Q: What does DD-RSH-CAM give for interstitial Li in monoclinic HfO2 [P21/c] (remark: a lower state may be missing; the carriers may be the host's own; this method missed its lab check on levels)?
A: The ZPL energy for hole capture by the 0 charge state is 6.21 eV, the relaxation energy for hole capture in charge state 0 is 0.99 eV, the mean phonon energy ħω for hole capture at q = 0 is 67 meV, the lower limit of the Huang-Rhys parameter for hole capture at q = 0 is 14.8, the classical barrier for nonradiative hole capture in charge state 0 is 6.86 eV and the emission peak energy for radiative hole capture in charge state 0 is 5.22 eV.

Q: What does HSE06 on r²SCAN geometries give for an O atom (neighbours In at 2.11 Å (which has 4 O), In at 2.19 Å (6 O), In at 2.20 Å (5 O); 3.16 Å from the defect) at an O vacancy holding one H (charge -1; as H on metal; the missing O was bonded to 3 In; nearest metals In at 2.1 Å, In at 2.2 Å, In at 2.4 Å, Ga at 2.9 Å and In at 3.5 Å) in amorphous 10:1:1 indium-gallium-zinc oxide (remark: such values missed their lab check; a learned potential made the glass; it may ionize in a larger cell; metals trap two of the electrons, and in HSE06 such forms are almost never as stable as charge +1; includes a lasting rearrangement of the glass)?
A: The oxygen-17 quadrupolar coupling C_Q is 3.80 MHz and the η_Q is 0.20.